Calculated properties

1. an extra C atom in amorphous Mo2C, mean over cells: DFT-r2SCAN (remark: not checked against measurements; a most stable site has a host atom moved to another place, and a lower one may have been missed; exchange with the host's own atoms wasn't searched, and may be easier; a learned potential made the glass) ZPE correction to ED -0.02 eV